DFT results

| formula | symmetry | case | experiment | method | remark | CBM effective mass [m_e] |
|---|---|---|---|---|---|---|
| AlB3N4 | Imm2 | at 1.5 GPa | - | rev-vdW-DF2 | - | 0.51 |
| rubidium iodide (RbI) | Fm-3m | in the unit cell of KI | unstrained RbI (Fm-3m): electron mass = 0.72 m_e (polaron mass, low temperature, cyclotron resonance) | PBE+D3(BJ) | - | 0.31 |
| InGa3Al2P6 | Cm | - | - | revTPSS | doubtful | 0.22 |
| HgZn3S4 | P3m1 | +0.75% biaxial strain in the (0001) plane | - | DFT-LDA | - | 0.11 |